DFT results

## amorphous Ga2O3, Ga atom (bonded to 4 O at 1.85 to 1.89 Å), defect-free, quenched sample 3
HSE06 on r2SCAN geometries results
remark: such values missed their lab check; a learned potential made the glass
quadrupole coupling C_Q of ⁷¹Ga: 2.3 MHz

## alpha-quartz SiO2 (P3221), C on Si's site next to Sn on Si's site, charge 0, atom: O with 1 C at 1.39 Å and 1 Sn at 1.95 Å, 1.4 Å from the defect
r2SCAN ΔSCF results
remark: such values missed their lab check
core-level O 1s binding-energy shift (relative to the perfect crystal): -0.01 eV
initial-state part of the O 1s shift (relative to the perfect crystal): 0.67 eV
final-state (screening) part of the O 1s shift (relative to the perfect crystal): -0.68 eV

## (2×1) Si(100) with one chlorine atom chemisorbed on each atom of the surface dimers, etch step (*Si)2(*SiCl)SnCl + HCl(g) → (*Si)2SnCl2 + *SiHCl (HCl breaking the Sn-Si dimer bond; Sn in place of the reacting Si atom), lateral cell size: 1.18 nm²
transition-state theory on RPBE//r2SCAN+rVV10 results
remark: r2SCAN+rVV10 missed its lab check on barriers
log10 of the rate of crossing the barrier in s⁻¹ (from the gas at 1 Torr, per free site, 25 °C): -33.6
log10 of the rate of crossing the barrier in s⁻¹ (from the gas at 1 Torr, per free site, 250 °C): -18.0
log10 of the rate of crossing the barrier in s⁻¹ (from the gas at 1 Torr, per free site, 600 °C): -9.6

## TiCl<sub>4</sub> adsorbed on the clean Ti(0001) surface, coverage 0.84 per nm², reacted: split into TiCl3 (on Ti) and Cl (on Ti), 1 Ti-Cl bond opened
rev-vdW-DF2 results
remark: the same calculation in r2SCAN+rVV10 missed its lab check; the program warned about an electronic state; other products may be lower
reactive adsorption energy from the gas (negative if exothermic): -5.54 eV